1. AlH2(Me-amd) adsorbed on Ru(0001), Me-amd: N,N'-dimethylacetamidinate: rev-vdW-DF2 (remark: some starts fell apart, so it may be short-lived) shortest bond from adsorbate Al to surface Ru 2.49 Å, shortest bond from adsorbate H to surface Ru 1.68 Å, longest Al-N bond length within the adsorbate 1.93 Å, longest C-N bond length within the adsorbate 1.44 Å, Al-C bond length within the adsorbate 2.35 Å, C-C bond length within the adsorbate 1.50 Å